DFT results

| compound | symmetry | method | C11 [GPa] | C12 [GPa] | C13 [GPa] | C22 [GPa] | C23 [GPa] | C33 [GPa] |
|---|---|---|---|---|---|---|---|---|
| C<sub>26</sub>H<sub>38</sub>N<sub>6</sub>S<sub>2</sub> | P-1 | r2SCAN+rVV10 | 23.1 | 9.9 | 9.6 | 14.9 | 11.3 | 17.0 |